Calculated properties

[r²SCAN] Ti₈Sn₂C₃N₃ (P3̄m1, No. 164): number of electrons in occupied 2p states per C atom = 3.3, carbon 2p band centre (filled states only, Fermi level at zero) = -3.55 eV, number of electrons in occupied 2p states per N atom = 4.2, nitrogen 2p band centre (filled states only, Fermi level at zero) = -5.56 eV
[r²SCAN] Mg₂Ti₄CN (P3̄m1, No. 164): number of electrons in occupied 3d states per Ti atom = 2.8, titanium 3d band centre (filled states only, Fermi level at zero) = -2.00 eV, number of electrons in occupied 2p states per C atom = 3.4, carbon 2p band centre (filled states only, Fermi level at zero) = -3.49 eV, number of electrons in occupied 2p states per N atom = 4.2, nitrogen 2p band centre (filled states only, Fermi level at zero) = -5.57 eV
[r2SCAN+rVV10] PbSnPoSe (R3m): number of electrons in occupied 6s states per Pb atom = 1.9, centre of gravity of the occupied Pb 6s states with respect to the top of the valence band = -8.13 eV, number of electrons in occupied 6p states per Pb atom = 1.8, number of electrons in occupied 5s states per Sn atom = 1.9, centre of gravity of the occupied Sn 5s states with respect to the top of the valence band = -6.21 eV, number of electrons in occupied 5p states per Sn atom = 1.9
[r²SCAN] LaAs2 (Cc): number of electrons in occupied 5d states per La atom = 2.0, number of electrons in occupied 4f states per La atom = 0.2, centre of gravity of the occupied La 4f states with respect to the top of the valence band = -1.20 eV, number of electrons in occupied 4s states per As atom = 1.6, centre of gravity of the occupied As 4s states with respect to the top of the valence band = -10.16 eV, number of electrons in occupied 4p states per As atom = 3.5
[r²SCAN] La₆Pd₁₃Zn₄ (Im3̄m, No. 229): number of electrons in occupied 3d states per Zn atom = 10, zinc 3d band centre (filled states only, Fermi level at zero) = -7.30 eV
[r2SCAN+U] MgVO₃ (Pnma, No. 62): number of electrons in occupied 3d states per V atom = 2.9, centre of gravity of the occupied V 3d states with respect to the top of the valence band = -3.67 eV, number of electrons in occupied 2p states per O atom = 5.1, centre of gravity of the occupied O 2p states with respect to the top of the valence band = -3.76 eV
[r²SCAN] Y₂IrAu (Fm3̄m, No. 225): number of electrons in occupied 4d states per Y atom = 2.1, yttrium 4d band centre (filled states only, Fermi level at zero) = -2.80 eV, number of electrons in occupied 5d states per Ir atom = 8.2, iridium 5d band centre (filled states only, Fermi level at zero) = -2.37 eV, number of electrons in occupied 5d states per Au atom = 9.6, gold 5d band centre (filled states only, Fermi level at zero) = -5.28 eV
[r²SCAN] Nb₆MoNi (I4/mmm, No. 139): number of electrons in occupied 4d states per Nb atom = 4.2, niobium 4d band centre (filled states only, Fermi level at zero) = -2.07 eV, number of electrons in occupied 4d states per Mo atom = 5.4, molybdenum 4d band centre (filled states only, Fermi level at zero) = -2.17 eV, number of electrons in occupied 3d states per Ni atom = 8.7, nickel 3d band centre (filled states only, Fermi level at zero) = -2.25 eV
[r²SCAN] ScMg₂Au₂ (Pmmn, No. 59): number of electrons in occupied 3d states per Sc atom = 2.0, scandium 3d band centre (filled states only, Fermi level at zero) = -2.17 eV, number of electrons in occupied 5d states per Au atom = 9.7, gold 5d band centre (filled states only, Fermi level at zero) = -5.17 eV
[r2SCAN+U] Pb₂Cu(BO₃)₂ (P2₁/c, No. 14): number of electrons in occupied 2p states per B atom = 1.0, centre of gravity of the occupied B 2p states with respect to the top of the valence band = -4.79 eV, number of electrons in occupied 2p states per O atom = 5.0, centre of gravity of the occupied O 2p states with respect to the top of the valence band = -3.22 eV
[r²SCAN] BaNiIn₄ (Cmcm, No. 63): number of electrons in occupied 5p states per Ba atom = 5.9, barium 5p band centre (filled states only, Fermi level at zero) = -13.47 eV, number of electrons in occupied 3d states per Ni atom = 8.9, nickel 3d band centre (filled states only, Fermi level at zero) = -1.62 eV, number of electrons in occupied 5s states per In atom = 1.3, indium 5s band centre (filled states only, Fermi level at zero) = -5.21 eV
[r²SCAN] YMg₁₄Zr (Pm, No. 6): number of electrons in occupied 4d states per Y atom = 2.9, yttrium 4d band centre (filled states only, Fermi level at zero) = -1.33 eV, number of electrons in occupied 4d states per Zr atom = 3.7, zirconium 4d band centre (filled states only, Fermi level at zero) = -1.14 eV
[r²SCAN] CaAlPO (Pmc21): number of electrons in occupied 3p states per Al atom = 1.3, centre of gravity of the occupied Al 3p states with respect to the top of the valence band = -5.05 eV, number of electrons in occupied 3p states per P atom = 4.5, centre of gravity of the occupied P 3p states with respect to the top of the valence band = -1.46 eV, number of electrons in occupied 2p states per O atom = 5.3, centre of gravity of the occupied O 2p states with respect to the top of the valence band = -4.82 eV
[r2SCAN+rVV10] H2I3 (Fdd2): number of electrons in occupied 1s states per H atom = 1.0, hydrogen 1s band centre (filled states only, Fermi level at zero) = -4.76 eV, number of electrons in occupied 5p states per I atom = 5.0, iodine 5p band centre (filled states only, Fermi level at zero) = -2.11 eV
[r2SCAN+rVV10] RbLaSe2 (P63/mmc): number of electrons in occupied 4p states per Rb atom = 6.0, centre of gravity of the occupied Rb 4p states with respect to the top of the valence band = -10.06 eV, number of electrons in occupied 5d states per La atom = 1.7, number of electrons in occupied 4f states per La atom = 0.2, centre of gravity of the occupied La 4f states with respect to the top of the valence band = -0.51 eV, number of electrons in occupied 4p states per Se atom = 4.9
[r²SCAN] LuInO₃ (Pnma, No. 62): number of electrons in occupied 5d states per Lu atom = 1.2, centre of gravity of the occupied Lu 5d states with respect to the top of the valence band = -2.57 eV, number of electrons in occupied 4f states per Lu atom = 14, centre of gravity of the occupied Lu 4f states with respect to the top of the valence band = -1.97 eV, number of electrons in occupied 5s states per In atom = 0.5, centre of gravity of the occupied In 5s states with respect to the top of the valence band = -4.83 eV